Crystal & Symmetry & Functional & Sc-site bond length averaged over the 8 nearest neighbours [angstrom] \\
\hline
Ru4Sc3Zr & #12 & r2SCAN meta-GGA & 2.781 \\